Computed values

gas-phase reaction Ge2H6 + H2O → GeH3(OH) + GeH4 / r2SCAN-D4//PBE0-D3(BJ) (remark: not checked against measurements; the barrier from the reactants' complex may be much higher) / one-step barrier height in enthalpy at 298 K with respect to the free reactants 177.0 kJ/mol
the gas-phase reaction GeMe3(OEt) → GeMe3(OH) + C2H4 / PBE0-D3(BJ) (remark: not checked against measurements) / single-step barrier height in enthalpy at 298 K 258.5 kJ/mol / entropy change from reactants to transition state at 298 K and 1 bar, one step 5 J/(mol K)
the gas-phase reaction Sn(tBu)(NMe2)3 + HF → SnF(NMe2)3 + isobutane / ωB97M(2)//PBE0-D3(BJ) (remark: not checked against measurements; the barrier from the reactants' complex may be much higher) / one-step barrier height in enthalpy at 298 K with respect to the free reactants 104.0 kJ/mol
gas-phase reaction Mo(NMe2)4 → MoH(NMe2)3 + MeN=CH2 / PBE0-D3(BJ) (remark: not checked against measurements; the saddle lies below the separated products; the products need a change of spin) / single-step barrier height in enthalpy at 298 K 120.5 kJ/mol / entropy change from reactants to transition state at 298 K and 1 bar, one step 6 J/(mol K)
gas-phase reaction TiF4 + NH3 → TiF3(NH2) + HF / CCSD(T)//PBE0-D3(BJ) (remark: not checked against measurements; the saddle lies below the separated products; the barrier from the reactants' complex may be much higher) / one-step barrier height in enthalpy at 298 K with respect to the free reactants 70.5 kJ/mol
gas-phase reaction Te(NEtMe)2 → Te(NHMe)(NEtMe) + C2H4 / PBE0-D3(BJ) (remark: not checked against measurements) / single-step barrier height in enthalpy at 298 K 252.6 kJ/mol / entropy change from reactants to transition state at 298 K and 1 bar, one step -3 J/(mol K)
gas-phase reaction SiMe(NMe2)3 + HF → SiF(NMe2)3 + CH4 / r2SCAN-D4//PBE0-D3(BJ) (remark: not checked against measurements; the barrier from the reactants' complex may be much higher) / one-step barrier height in enthalpy at 298 K with respect to the free reactants 126.9 kJ/mol
the gas-phase reaction Si(NEt2)(OMe)3 → Si(NHEt)(OMe)3 + C2H4 / CCSD(T)//PBE0-D3(BJ) (remark: not checked against measurements) / single-step barrier height in enthalpy at 298 K 286.3 kJ/mol